Simulation summary

r2SCAN+rVV10 run on Sc4PtNi2Au (R-3m), (11-20) surface, 6.8 Å film finished: density of states N(E) averaged over approximately EF ± 0.2 eV = 0.612 states/eV per atom
r2SCAN+SOC run on In3Ir5 (Cmmm), neutral Ir-site vacancy (site 2 of 3), 32 atoms per supercell finished: density of states N(E) averaged over approximately EF ± 0.4 eV = 0.814 states/eV per atom
r2SCAN meta-GGA run on Pd2MgSr (R-3m) finished: density of states N(E) averaged over approximately EF ± 0.2 eV = 0.384 states/eV per atom, average electron speed at the Fermi level = 6.377 10⁵ m/s
r2SCAN meta-GGA run on In3YMg2(100) surface (Cmmm), 6.8 Å slab finished: mean NN distance = 3.120 angstrom, height difference between the highest and lowest nuclei in the film = 4.868 angstrom, smallest interatomic separation = 3.071 angstrom
r2SCAN+rVV10 run on Sr2Pd4InAs3 (C222), Cd substituting for Pd (site 1 of 3), 1 in 12 finished: density of states N(E) averaged over approximately EF ± 0.4 eV = 0.471 states/eV per atom
PET-OMAD-S+D3(BJ) (machine-learned potential) run on HgAg2GeTe4 (I-42m) finished: B0 = 51 GPa
DFT-LDA run on Rb4KH5 (R-3m), (11-20) surface, 4.1 Å film finished: E_vac − E_CBM = 0.31 eV
HSE03 run on FeCaO2Cl(100) surface (C2/m), 18.7 Å slab (remark: not the ground state) finished: calculated band gap Eg = 1.91 eV
r2SCAN meta-GGA run on Zn2AuPd8 (C2/m) finished: calculated band gap Eg = 0.00 eV
WC run on ZrTaCo3Ni (R3m) (remark: doubtful: it includes the strain energy of another functional's geometry) finished: enthalpy of mixing ΔH_mix from the F-43m end members ZrTaCo4 and ZrTaNi4 = 2.430 meV per atom
HSE06 hybrid DFT run on Fe3Ti2Sc (P4/mmm), Ta atom occupying a Ti lattice site, 1 of 8 replaced finished: energy of substitution = -0.24 eV
HSE06 hybrid DFT run on YAgCu (I4mm), (110) surface, 10.0 Å film finished: work function Φ = 3.53 eV